reaction Ti(N(CH3)2)3Cp(g) + (CH3)3CNH2(g) → TiN(s) + CpH(g) + CH3C(CH2)CH3(g) + 3 CH3NCH2(g) + 5/2 H2(g); rev-vdW-DF2 (remark: this method missed its lab check, putting depositions too far uphill); ΔE_rxn (electronic) 3.67 eV; Gibbs free energy change at 200 °C for gaseous reactants and products each at 1 bar -1.03 eV; Gibbs free energy change at 300 °C for gaseous reactants and products each at 1 bar -1.83 eV; Gibbs free energy change at 400 °C for gaseous reactants and products each at 1 bar -2.63 eV
substitutional germanium on an zirconium site in a-Zr41Si11N48, averaged over the different sites; r²SCAN (remark: not checked against measurements; a learned potential made the glass; other atoms move most in some hops; some hops differ from the host atom's; sites were chosen for an easy hop of the host's atom); relative activation energy for vacancy hopping vs Zr (barrier difference less binding) -1.27 eV
SiHCl3 on Si-precovered (14.4 Si/nm²) Ru/Si-terminated CsCl-type RuSi(110), surface cell area 0.97 nm²; rev-vdW-DF2; Bader charge on the adsorbate (net) -0.04 e; ΔΦ_ads -0.33 eV; highest adsorbate normal-mode frequency (harmonic approximation) 2234 cm⁻¹
amorphous In-Zn oxide (In:Zn = 2:1), O atom (bonded to 1 In and 3 Zn; to 2 In and 2 Zn without the defect; 2.82 Å from the defect) at an O vacancy (charge 0; the missing O was bonded to 1 In and 2 Zn; nearest metals Zn at 1.7 Å, In at 1.8 Å, Zn at 2.4 Å, In at 3.5 Å and In at 3.5 Å); LAK on r2SCAN geometries (remark: such values missed their lab check; a learned potential made the glass; includes a lasting rearrangement of the glass); nuclear quadrupole coupling constant C_Q of ¹⁷O 3.22 MHz